When the complex formed by substitutional F on the N site and substitutional O on the N site in wurtzite GaN (most stable geometry for each charge state) is calculated with HSE06 (remark: the pair may not be bound; its two charges lie on unlike sites or axes; not checked against measurements), the defect level E(+3/+1) − E_v, hydrostatic strain with ΔV/V₀ = -1.5% is 2.020 eV, the defect level E(+3/+1) − E_v, hydrostatic strain with ΔV/V₀ = +1.5% is 2.074 eV, the defect level E(+3/+1) − E_v, (001) biaxial strain of -2% is 1.975 eV, the defect level E(+3/+1) − E_v, (001) biaxial strain of +2% is 1.963 eV, the defect level E(+3/+1) − E_v in the most stable orientation, uniaxially stressed along [100] to -1% strain is 1.991 eV and the defect level E(+3/+1) − E_v in the most stable orientation, uniaxially stressed along [100] to +1% strain is 2.017 eV.

When an isolated pair of neutral B and P atoms (lowest electronic state found, relative to the separate atoms) is calculated with scalar-relativistic CCSD(T) (remark: not checked against measurements; less sure, as one determinant describes the pair poorly), the interatomic potential at 0.15 Å is 3018.4 eV.